DFT results

α-cristobalite SiO2(101) surface with 4.9 single silanol groups per nm², band of the bend of CH bonded to two C and Ru (mixed with the skeletal bend at CH bonded to two C and Ru; the 5th highest in wavenumber of 8 such; one mode per cell) at the reacting site after the step Ru(chd)(CO)3 → Ru(chd)(CO)2* + CO (chd = 1,3-cyclohexadiene), 1.6 nm² supercell by rev-vdW-DF2 (remark: such values missed their lab check in r2SCAN+rVV10; the product may have lower forms) -> harmonic wavenumber 999 cm-1